Calculated properties

| Compound | Space group | Theory | Result |
|---|---|---|---|
| Ca2ZnHfS5 | Cmc21 | DFT (r2SCAN) | average Bader volume of Ca 13.8 Å³; average Bader volume of Zn 12.4 Å³; average Bader volume of Hf 12.2 Å³; average Bader volume of S 28.1 Å³ |
| Ru2PdGa4 | I4/mmm | DFT (r2SCAN) | average Bader volume of Ru 17.9 Å³; average Bader volume of Pd 17.0 Å³; average Bader volume of Ga 13.3 Å³ |
| tetragonal intermetallic Ir5Sn6Bi | I4mm, no. 107 | DFT (r2SCAN) | average Bader volume of Ir 21.5 Å³; average Bader volume of Sn 18.8 Å³; average Bader volume of Bi 23.8 Å³ |
| monoclinic intermetallic Ba7PtAu4 | Cm, no. 8 | DFT (r2SCAN) | average Bader volume of Ba 34.3 Å³; average Bader volume of Pt 43.3 Å³; average Bader volume of Au 47.9 Å³ |
| orthorhombic intermetallic Sc2MgMo | Pmmm, no. 47 | DFT (r2SCAN) | average Bader volume of Sc 13.8 Å³; average Bader volume of Mg 22.7 Å³; average Bader volume of Mo 34.7 Å³ |
| tetragonal potassium copper zinc fluoride K4CuZn3F12 | I4/mmm, no. 139 | r2SCAN+U | average Bader volume of K 17.6 Å³; average Bader volume of Cu 8.5 Å³; average Bader volume of Zn 8.3 Å³; average Bader volume of F 13.4 Å³ |
| trigonal tantalum niobium gallium boride TaNbGaB | P-3m1, no. 164 | DFT (r2SCAN) | average Bader volume of Ta 14.3 Å³; average Bader volume of Nb 14.2 Å³; average Bader volume of Ga 19.6 Å³; average Bader volume of B 11.9 Å³ |
| tetragonal magnesium indium chromium oxide MgInCrO4 | P4_122, no. 91 | r2SCAN+U | average Bader volume of Mg 5.5 Å³; average Bader volume of In 11.3 Å³; average Bader volume of Cr 7.7 Å³; average Bader volume of O 14.1 Å³ |
| rhombohedral cesium copper tin fluoride Cs2Cu3SnF12 | R-3m, no. 166 | r2SCAN+U | average Bader volume of Cs 37.9 Å³; average Bader volume of Cu 9.1 Å³; average Bader volume of Sn 9.3 Å³; average Bader volume of F 15.1 Å³ |
| tetragonal lanthanum iridium silicide LaIrSi3 | I4mm, no. 107 | DFT (r2SCAN) | average Bader volume of La 20.1 Å³; average Bader volume of Ir 24.8 Å³; average Bader volume of Si 15.3 Å³ |
| ZrTi2Ga2 | P4/mbm | DFT (r2SCAN) | average Bader volume of Zr 19.2 Å³; average Bader volume of Ti 12.8 Å³; average Bader volume of Ga 21.3 Å³ |
| orthorhombic La4AgGeN | Cmcm, no. 63 | DFT (r2SCAN) | average Bader volume of La 25.4 Å³; average Bader volume of Ag 38.9 Å³; average Bader volume of Ge 39.8 Å³; average Bader volume of N 15.1 Å³ |
| orthorhombic strontium gallium selenide SrGa4Se7 | Pmn2_1, no. 31 | r2SCAN+rVV10 | average Bader volume of Sr 23.3 Å³; average Bader volume of Ga 14.1 Å³; average Bader volume of Se 33.2 Å³ |
| Mg4ZnGa | R-3m | DFT (r2SCAN) | average Bader volume of Mg 9.0 Å³; average Bader volume of Zn 47.4 Å³; average Bader volume of Ga 49.9 Å³ |
| monoclinic iron antimonide Fe4Sb3 | C2/m, no. 12 | DFT (r2SCAN) | average Bader volume of Fe 12.7 Å³; average Bader volume of Sb 24.6 Å³ |
| orthorhombic intermetallic CsNaPdBi2 | Cmcm, no. 63 | r2SCAN+rVV10 | average Bader volume of Cs 38.1 Å³; average Bader volume of Na 11.3 Å³; average Bader volume of Pd 25.4 Å³; average Bader volume of Bi 45.1 Å³ |